HSE06+D3(BJ) gives the point defect Ca_Cu in Cu1 O3 Si1 (Pmma) (on 1 of 8 sublattice sites) (remark: not the ground state) a computed gap between filled and empty levels of 3.900 eV, a net spin moment of the cell of 7 μB and a largest spin moment on one atom of 0.783 μB.
r2SCAN+SOC predicts that Se substituting for Te (site 1 of 2) in Y4SnPTe2 (P2/m) (1 in 8) has a density of states within about 0.4 eV of the Fermi level of 0.290 states/eV per atom.